Calculations on Zn on Al's site next to Zr on Al's site in wurtzite AlN [P63mc] (charge -1, spin 1/2, about Cs symmetry, nucleus: Zr with 5 N at 1.99 to 2.70 Å, part of the defect and with the most spin) with r2SCAN on HSE06 geometries yield a net spin on the atom (in its Voronoi cell) of 0.618 electrons.
With DD-PBE0 on HSE06 geometries, we obtain for In at a substitutional site next to N at a substitutional site in diamond-cubic Ge (at the measured lattice, charge -1, spin 1/2, about C3v symmetry, nucleus: Ge with 4 Ge at 2.45 to 2.48 Å, 4.21 Å from the atom with the most spin, mean of 6 alike) (remark: the cell is far too small for this state; sensitive to the k-mesh) a net spin on the atom (in its Voronoi cell) of 0.016 electrons.
With hybrid DFT (HSE06), we obtain for C on Si's site next to a vacancy of Si in 3C-SiC [F-43m] (3C polytype, charge -1, spin 3/2, about Cs symmetry, nucleus: Si with 4 C at 1.83 to 1.94 Å, 3.51 Å from the atom with the most spin, mean of 2 alike) a net spin on the atom (in its Voronoi cell) of 0.007 electrons, a net s spin on the atom (in its PAW sphere) of -0.003 electrons, a net p spin on the atom (in its PAW sphere) of -0.006 electrons and a net d spin on the atom (in its PAW sphere) of 0.009 electrons.
With PBEsol on HSE06 geometries, we obtain for F substituting for O next to Y substituting for Hf in monoclinic HfO₂ [P2₁/c] (charge -1, spin 1/2, on the O site with 3 Hf at a mean 2.08 Å, about C1 symmetry, nucleus: Hf with 6 O at 2.07 to 2.27 Å and 1 F at 2.16 Å, with the most spin) a net spin on the atom (in its Voronoi cell) of 0.225 electrons.
With DD-PBE0 on HSE06 geometries, we obtain for Bi substituting for Hf in HfSiO₄ [I4₁/amd] (charge 0, spin 1/2, about D2d symmetry, nucleus: Hf with 8 O at 2.09 to 2.26 Å, 6.6 Å from the atom with the most spin, mean of 4 alike) a net spin on the atom (in its Voronoi cell) of 0.001 electrons.
With r2SCAN on HSE06 geometries, we obtain for Hf substituting for Zr next to Ta substituting for Zr in monoclinic ZrO₂ [P2₁/c] (charge 0, spin 1/2, about C1 symmetry, nucleus: Zr with 7 O at 2.05 to 2.29 Å, 3.44 Å from the atom with the most spin) a net spin on the atom (in its Voronoi cell) of 0.017 electrons.
With hybrid DFT (HSE06), we obtain for Si substituting for In next to a P-site vacancy in zinc-blende InP (charge +1, spin 1/2, about Cs symmetry, nucleus: P with 4 In at 2.55 to 2.57 Å, 6.28 Å from the atom with the most spin, mean of 2 alike) a net spin on the atom (in its Voronoi cell) of 0.018 electrons, a net s spin on the atom (in its PAW sphere) of 0.002 electrons and a net p spin on the atom (in its PAW sphere) of 0.009 electrons.
Calculations on In at a substitutional site next to Pt at a substitutional site in diamond cubic Si (charge 0, spin 1/2, about Cs symmetry, nucleus: Si with 4 Si at 2.35 to 2.36 Å, 3.76 Å from the atom with the most spin, mean of 2 alike) with PBEsol on HSE06 geometries yield a net spin on the atom (in its Voronoi cell) of 0.025 electrons.